Simulation summary

orthorhombic As₂BaGaLiO₅Sc₂Sr₂ (Cmme), (151) face / r2SCAN / surface energy 0.9 J/m2
tetragonal BeLi₂O₂ (P4₂/nmc) / r2SCAN / atomic volume 7 Å3/atom
BaLaNbO5 (P4/nmm) / r²SCAN+rVV10 / formation enthalpy -3.4 eV atom⁻¹
NdNiO2 (P4/mmm) / PBEsol (remark: 4f moments left out) / net spin moment 0.0 Bohr magnetons per atom
monoclinic Ag₂K₈MoS₈ (C2) / HSE06 / computed band gap 1.6 eV
triclinic I₆Sr₂Zn (P1̄) / r2SCAN / formation enthalpy -1.5 eV atom⁻¹
hexagonal FeNZr₂ (P6₃/mmc) / PBEsol / formation enthalpy -0.8 eV atom⁻¹
Al3Si (Pmma) / r2SCAN / atomic volume 17 Å3/atom
YCoTiI7 (C2) / r²SCAN+U+rVV10 / atomic volume 42 Å3/atom
Sc2SnSiSe6 (P-1) / r²SCAN+rVV10 / atomic volume 29 Å3/atom
CoPtGa2O6 (Pnnm) / r²SCAN+U (remark: the magnetic order is undecided) / maximum atomic magnetic moment μ_max 2.63 μB / magnetic polarization J 0.00 T / ferromagnetic stabilization energy relative to the lowest competing magnetic order 0.0 meV per magnetic atom
tetragonal Ag₂GeHfO₅ (P4/nmm) / r2SCAN / D_calc 7.12 g/cm^3 / formation energy with respect to competing phases 124 meV per atom / cohesive energy (E_coh) 5.16 eV atom⁻¹
monoclinic N₅ScZr₃ (P2₁/m), treated as non-magnetic / r2SCAN / D_calc 5.49 g/cm^3 / cohesive energy (E_coh) 6.80 eV atom⁻¹
monoclinic Au₂MoO₄ (C2/c) / r2SCAN / D_calc 9.15 g/cm^3 / cohesive energy (E_coh) 4.58 eV atom⁻¹
orthorhombic Mn₂Pt (Immm) / r2SCAN / net spin moment 0.0 Bohr magnetons per atom
Cs3AgI2 (P-3m1) / r2SCAN / formation enthalpy -1.1 eV atom⁻¹